Simulation summary

Ba4Au2WO6 [P-3m1] / r2SCAN, of the electrons alone, at long wavelengths / birefringence δ 0.060 / RI 2.077
Sc2Ge2O7 [Fd-3m] / r2SCAN, of the electrons alone, at long wavelengths / birefringence δ 0.000 / RI 2.099 [observed: Sc2Ge2O7 (C2/m): refractive index 1.847]
Ga2ZrO5 [Cmcm, No. 63] / r2SCAN, of the electrons alone, at long wavelengths / birefringence δ 0.057 / RI 1.974
Ga2HfO5 [Cmcm, No. 63] / r2SCAN, of the electrons alone, at long wavelengths / birefringence δ 0.050 / RI 1.948